Calculated properties

Calculations on monoclinic Mg2CdC3N6 (C2/m) with PET-OMAD-S (machine-learned potential) yield a bulk modulus K of 98 GPa. With DFT-LDA, we obtain for tetragonal In5N4As (I-4m2) (remark: doubtful: it includes the strain energy of another functional's geometry) an E_f of -0.20 eV per atom. With r2SCANh, we obtain for MgSbO2F (P21/m) (-1% uniaxial strain along [001]) a calculated E_gap of 4.39 eV. Calculations on cubic MgY3S (Pm-3m) with DFT-LDA yield a mean atomic volume of 27.0 Å^3/atom. Calculations on TiAl3-type Pd3In (I4/mmm) with vdW-DF-cx yield a mean atomic volume of 15.8 Å^3/atom. Calculations on L12 TaCo3 with HSE06 hybrid DFT yield a DOS near EF (about ±0.2 eV) of 0.345 states/eV per atom and an average Fermi velocity of 4.473 10⁵ m/s. Calculations on Ti3Ir2NiSi3 (P-62m) with r2SCAN+rVV10 yield a DOS near EF (about ±0.2 eV) of 0.857 states/eV per atom. Calculations on CsCl-type rubidium iodide (Pm-3m) with RPA@r2SCAN yield a relative energy (rocksalt phase = 0) of 18.05 meV per atom. With r2SCAN meta-GGA, we obtain for tetragonal InB4N5 (I-4m2) a lowest zone-center optical phonon frequency (negative if imaginary) of 131.4 cm⁻¹. With DFT (PBEsol), we obtain for orthorhombic MgZn3S2Se2 (Amm2) a lowest zone-center optical phonon frequency (negative if imaginary) of 55.67 cm⁻¹, an average lattice thermal conductivity at 300 K of 11.14 W/(m K) and an isotopically pure lattice thermal conductivity κ_pure at 300 K, averaged over x, y and z of 11.59 W/(m K). Calculations on Sc3SeS (P2/m) with vdW-DF3-opt2 yield a DOS near EF (about ±0.2 eV) of 0.881 states/eV per atom. With HSE06 hybrid DFT, we obtain for orthorhombic Ti5Cu (Cmmm) a mean atomic volume of 16.3 Å^3/atom. Calculations on HgZn3Se3Te (R3m) with PET-OMAD-S (machine-learned potential) yield a polycrystalline shear modulus in the Voigt-Reuss-Hill approximation of 21.75 GPa, a polycrystalline Young's modulus (Hill) of 57.63 GPa, a C11 of 87.04 GPa, a C12 of 39.07 GPa, a C13 of 35.17 GPa and a C33 of 102.0 GPa. With SevenNet-0 (machine-learned potential), we obtain for SnSiC (P-3m1) (+3% uniaxial strain along [1-100], other dimensions held) a lowest zone-center optical phonon frequency (negative if imaginary) of 53.00 cm⁻¹. Calculations on cubic PtGe2 (platinum digermanide) (Fm-3m) with DFT (PBEsol) yield a highest zone-center phonon frequency of the computed cell of 219.5 cm⁻¹. Calculations on NbW2 (C2/m) with DFT (PBEsol) yield a lowest zone-center optical phonon frequency (negative if imaginary) of 151.3 cm⁻¹. Calculations on triclinic Cd2MgZn3S2Se4 (P1) with r2SCAN meta-GGA yield an E_f of -0.95 eV per atom. With r2SCAN meta-GGA, we obtain for NbAgCo4 (F-43m) (on the lattice of NbAgCu4) (remark: doubtful; without LO-TO splitting) a highest-frequency Γ mode without LO–TO splitting of 330 cm⁻¹. With HSE06 hybrid DFT, we obtain for D022 TaNi3 (I4/mmm) (-1.2% biaxial strain in the (001) plane) (remark: without LO-TO splitting) a highest-frequency Γ mode without LO–TO splitting of 272 cm⁻¹. With HSE06 hybrid DFT, we obtain for tetragonal Rb2CdZrO4 (I-4) (constrained to the K2CdZrO4 lattice) (remark: doubtful: it relaxed to a cell whose proportions differ from the given one's by over 8%; without LO-TO splitting) a highest-frequency Γ mode without LO–TO splitting of 769 cm⁻¹. Calculations on rhombohedral Cd4BeTe5 (R3m) with DFT (PBEsol) yield a lowest zone-center optical phonon frequency (negative if imaginary) of 21.64 cm⁻¹. With r2SCAN meta-GGA, we obtain for rhombohedral TaV5C3 (R3) a mean atomic volume of 11.3 Å^3/atom. Calculations on orthorhombic TeO2 (tellurium(IV) oxide) (Fdd2) (under +1.5% shear between [100] and [010]) with r2SCANh (remark: doubtful: the step to a band edge, which was taken from another method's bands, may not hold here) yield a calculated E_gap of 4.33 eV. When unstrained TeO2 (amorphous) is measured, the optical gap is 3.79 eV (UV optical absorption). Calculations on trigonal BaMgPd2Al2 (P-3m1) with PET-MAD-S 1.6 (machine-learned potential) (remark: without LO-TO splitting) yield a highest-frequency Γ mode without LO–TO splitting of 305 cm⁻¹. Calculations on rhombohedral B2NAs (R3m) with HSE06 hybrid DFT (remark: doubtful) yield a calculated E_gap of 0.26 eV. Calculations on tetragonal BaLaS2F (P4/nmm) with r2SCAN meta-GGA yield a lowest zone-center optical phonon frequency (negative if imaginary) of 17.16 cm⁻¹. With DFT (PBEsol), we obtain for orthorhombic CoB (cobalt monoboride) (Cmcm) a vt (polycrystal) of 4.545 km s⁻¹ and a Debye temperature derived from elastic moduli of 768.4 K. Measurements on CoB (Pnma) find a Debye temperature of 696 K (calorimetric, low-temperature specific heat). Calculations on tetragonal VRh2Ir (P4/mmm) with LAK yield an E_f of -0.45 eV per atom. Calculations on monoclinic BaPbCdO2Cl2 (Cm) (constrained to the SrPbCdO2Cl2 lattice) with r2SCAN meta-GGA yield a lowest zone-center optical phonon frequency (negative if imaginary) of 61.39 cm⁻¹, a mean clamped-ion dielectric constant of 4.045 and a polarization-averaged long-wavelength refractive index of 2.011. Calculations on trigonal InAl3Sb2P2 (P3m1) (uniaxial strain ∥ [1-100]: +1.5%) with HSE06 hybrid DFT yield a calculated E_gap of 0.71 eV. Calculations on tetragonal MgNiO2 (P4/mmm) with PBEsol+DMFT yield a maximum PM-phase persistent d-shell moment of 1.879 μB and a largest unscreened (instantaneous) d-shell local moment of 1.909 μB. With HSE06 hybrid DFT, we obtain for Sr2AgSb (R-3m) a mean atomic volume of 31.6 Å^3/atom.